Within PBE, monoclinic P2O3 (No. 11) is found to have a formation enthalpy of -1.52 eV atom⁻¹. In experiments on P4O6 (monoclinic, P21/m), the formation enthalpy is -1640 kJ/mol (298 K).
monoclinic Bi2ScS4Cl (No. 12) was studied in r2SCAN+D3, where its formation enthalpy equals -1.15 eV atom⁻¹.
Within r2SCAN, hexagonal Ti3Ni3GaSi2 (No. 189) is found to have a formation enthalpy of -0.73 eV atom⁻¹.
Within r2SCAN+rVV10, monoclinic AgAlP2Se6 (No. 13) is found to have a formation enthalpy of -0.37 eV atom⁻¹.
Rb2NiPdF6 (P4/mmm) was studied in r2SCAN+U, where its formation enthalpy equals -2.40 eV atom⁻¹.
monoclinic Eu(PF6)F (No. 8) was studied in r2SCAN+rVV10, where its formation enthalpy equals -3.25 eV atom⁻¹.
rhombohedral KMnInS3 (No. 160) was studied in r2SCAN, where its formation enthalpy equals -1.12 eV atom⁻¹.
Rb2CaPbO4 (C2/m) was studied in r2SCAN, where its formation enthalpy equals -1.81 eV atom⁻¹.
MnNbF6 (Fm-3m) was studied in PBE, where its formation enthalpy equals -2.75 eV atom⁻¹.
Within r2SCAN, trigonal SiO2 (No. 152) is found to have a formation enthalpy of -3.01 eV atom⁻¹. When SiO2 (alpha, P3121) is measured, the formation enthalpy is -910.94 kJ/mol (298 K).
Ta4SiC3 (P63/mmc) was studied in PBE, where its formation enthalpy equals -0.56 eV atom⁻¹.
tetragonal MnV2F6 (No. 136) was studied in r2SCAN+U, where its formation enthalpy equals -2.98 eV atom⁻¹.
GeWO4 (I41/a) was studied in r2SCAN, where its formation enthalpy equals -1.65 eV atom⁻¹.
Within r2SCAN+rVV10, trigonal CuTaNbS4 (No. 156) is found to have a formation enthalpy of -1.09 eV atom⁻¹.
Within r2SCAN, Y2ZnSnBi (P63/mmc) is found to have a formation enthalpy of -0.86 eV atom⁻¹.
Within PBE, orthorhombic Cs3MgInSn3 (No. 31) is found to have a formation enthalpy of -0.25 eV atom⁻¹.